Calculated properties

compound	symmetry	system	theory	remark	result
VTiW$_{2}$O$_{8}$	#65	-	r²SCAN-L	not the ground state	magnetization M 0.23 Bohr magnetons per atom
NiMn$_{2}$PdPt$_{2}$Fe$_{2}$	#12	-	DFT (r2SCAN)	-	atomic volume 13.9 A^3/atom
Au6InSn	Cmmm	+2.25% shear strain between [100] and [010]	optB88-vdW	-	589 nm reflectivity 70.83 %; refractive index at a wavelength of 589 nm 1.900; extinction coefficient at 589 nm 4.201; refractive index at a wavelength of 193 nm 1.196; extinction coefficient at 193 nm 1.789
Ga$_{6}$N$_{3}$P$_{2}$As	#25	-	MACE-MPA-0 (machine-learned potential)	-	G$_{VRH}$ 37.10 GPa; isotropic Young's modulus in the Voigt–Reuss–Hill (VRH) scheme 96.59 GPa; ν$_{VRH}$ 0.302; empirically predicted hardness H$_{V}$ 5.602 GPa; longitudinal sound velocity v$_{l}$ (polycrystalline) 5.079 km/s; transverse wave speed c$_{T}$ in a polycrystalline solid 2.706 km/s
Ga$_{2}$Pu	#191	(11-20) in-plane biaxial strain of +2.25%, no out-of-plane cell relaxation	DFT (PBEsol)	-	mean nearest-neighbour distance 2.781 Å; distance from gallium to the closest atom in its first coordination shell 2.618 Å; longest Ga bond length in the first coordination shell 2.666 Å
NiFe$_{3}$Mn$_{4}$	#115	-	hybrid DFT (HSE06)	doubtful	formation energy from the elements 0.13 eV/atom
GaBSb$_{2}$	#160	-	DFT (PBEsol)	-	average DOS within approximately ±0.2 eV of the Fermi level 0.077 states/eV per atom
CdBe$_{4}$Te$_{5}$	#156	-	DFT (r2SCAN)	-	calculated lowest direct band-gap energy E$_{dir}$ 1.670 eV